Computed values

Calculations on gaseous C9H13 (SMILES C[CH]C1=CC=C(C)CC1) with ωB97M-V//ωB97X-D3(BJ) (remark: not checked against measurements) yield an AIE of 6.24 eV.
With HSE06 on r2SCAN geometries, we obtain for an In atom (bonded to 5 O at 2.05 to 2.25 Å) in amorphous InGaZnO4 (a-InGaZnO4) (quenched sample no. 5, free of defects) (remark: such values missed their lab check, which had only other elements; a learned potential made the glass) a ¹¹⁵In NQCC (C_Q) of -186 MHz.
Calculations on the NiI + O⁻ channel of DEA to gaseous NiOI with PBE0-D3(BJ)//ωB97X-D3(BJ) (remark: not checked against measurements) yield a thermodynamic threshold energy at 0 K of 1.85 eV.
With RPBE//r2SCAN+rVV10, we obtain for the reaction Ru(EtCp)(NC4H4) → Ru(NC4H4)* + EtCp* (Ru(EtCp)(NC4H4) = (ethylcyclopentadienyl)(pyrrolyl)ruthenium) on clean (111) facet of Cu (slab cell with a surface area of 0.88 nm²) (remark: not checked against measurements) a ΔE, separated reactants → adsorbed products of 2.35 eV.
Calculations on La-doped wurtzite Al0.67Sc0.33N with La on 8.33% of cation sites ((0001) film, -3% biaxial strain, one Al28Sc16La4N48 SQS) with r²SCAN (remark: not checked against measurements) yield a static dielectric tensor component ε11 = ε22 at constant strain (3 ∥ c) of 11.28 and a static dielectric constant along c at fixed strain of 13.86.
Calculations on InCu4Ca in F-43m, cubic (monocrystalline with (001) top facet, current flow in the plane of that facet and normal to [110], zero surface specularity) with r2SCAN + a Boltzmann size-effect model (remark: not checked against measurements; its bulk resistivity comes from a calculation that missed its lab check) yield a resistivity at 295 K for a film thickness of 5 nm of 22.2 μΩ cm, a resistivity at 295 K for a film thickness of 10 nm of 18.7 μΩ cm and a resistivity at 295 K for a film thickness of 20 nm of 16.6 μΩ cm.
Calculations on Pca2₁ ZrO2 with 6.25% Sc on cation sites, compensated by vacancies on 1.56% of O sites (-1% biaxially strained (111) film, disorder represented by a single Zr30Sc2O63 SQS, concerted polarization flip, polar and spacer layers exchanging roles) with r2SCAN+rVV10 (remark: this method missed its lab check; real films switch at far lower fields) yield an intrinsic coercive field from the maximum slope of the switching path, forward of 8.3 MV/cm and an intrinsic Ec from the steepest slope of the path (backward) of 7.3 MV/cm.
With transition-state theory on optB88-vdW//r2SCAN+rVV10, we obtain for HfI4 adsorbed on a full inhibitor layer of bis(dimethylamino)dimethylsilane (bound by SiMe2(NMe2)2 → SiC6H17N2* + ½ H2; 1.9 per nm²) on clean (0001) facet of Ru (slab cell with a surface area of 1.57 nm²) (remark: not checked against measurements; it binds more strongly between the inhibitors; with estimated vibrations) a lg(k_des/s⁻¹), molecular desorption, T = 150 °C of 11.7 and a lg(k_des/s⁻¹), molecular desorption, T = 250 °C of 12.9.
With r²SCAN, we obtain for Ir on In's site in bixbyite In2O3 in Ia-3 (in its lowest form at each charge) (remark: the supercell may bias an open shell's anisotropy; not checked against measurements) a minimum eigenvalue of the elastic dipole tensor P(q = +1), electron chemical potential at the VBM (positive for a defect that expands the host) of -6.0 eV, an intermediate principal component of the defect elastic dipole in charge state +1, Fermi energy at the valence-band maximum, positive for a defect that expands the host of -5.7 eV and a highest elastic dipole principal value for the defect with charge +1, Fermi level at the top of the valence band (expansion positive) of -4.3 eV.
With HSE06+D3(BJ)//r2SCAN+rVV10, we obtain for one Ir adatom on Si(111):F (one F on each surface Si) (remark: the same calculation in r2SCAN+rVV10 missed its lab check on metal adatoms; it lies within the top layers, so is no ordinary adatom; may depend on the cell and k-mesh; an idealized termination) an Ead, free-atom reference (negative for exothermic adsorption) of -5.528 eV.
With r²SCAN, we obtain for a Si dangling bond (backed by three Si) with added OH near the interface of HfO2 on Si(001) (0.6 Å deep in Si, interface 1, top HfO2/Si(001) interface) (remark: one site in one model; this method missed its lab check) an O-H bond distance, charge state 0 of 0.998 Å, a harmonic O-H bond-stretching frequency, q = 0 of 2970 cm-1, an anharmonic ν(O-H), q = 0 of 2546 cm-1, a harmonic ω(O-D) at charge state 0 of 2162 cm-1 and an anharmonic O-D stretch wavenumber at charge state 0 of 1941 cm-1.
With transition-state theory on RPBE//r2SCAN+rVV10, we obtain for the etch step *WO2Cl + *Cl → WO2Cl2(g) (the W is an adatom, and takes Cl from the terrace) on W(110) with 3.5×10¹⁴ cm⁻² Cl adsorbed on the terrace (A = 1.13 nm² per surface cell) (remark: not checked against measurements; the products lie above the transition state) a log10 k for crossing the barrier at 25 °C (k in s⁻¹) of 6.1, a log10 k for crossing the barrier at 250 °C (k in s⁻¹) of 8.9 and a log10 k for crossing the barrier at 600 °C (k in s⁻¹) of 10.3.